Crystal, Space group, Case, Method, Result
ZnSnCl6, "P312, No. 149", -, DFT (PBEsol), bulk modulus B 40 GPa
Pt3Cu2Zn3, "Immm, No. 71", -, SevenNet-l3i5 (machine-learned potential), formation enthalpy -0.40 eV atom⁻¹
Cd3Mg2Te5, R3m, +1.6% biaxial strain in the (0001) plane, DFT (PBEsol), me* 0.09 m₀
NiB4, R-3m, -0.8% biaxial strain in the (0001) plane, DFT (r2SCAN), calculated bandgap 0.00 eV
Sn4GePb3, P3m1, -, MACE-MPA-0 (machine-learned potential), volume per atom 36.4 Å³ per atom
Na2FeGeS4, C2, spins up-up-down, LDA+U, calculated bandgap 1.69 eV
NiPd4In, "Cmmm, No. 65", 6 GPa, hybrid DFT (HSE06), density of states within about 0.2 eV of the Fermi energy 0.265 states/eV per atom; spin polarization near the Fermi level -1.86 %; maximum local spin moment 0.980 Bohr magnetons
MgNiGaO4, "Imma, No. 74", -, LDA+U, total magnetic moment per atom 0.14 μB per atom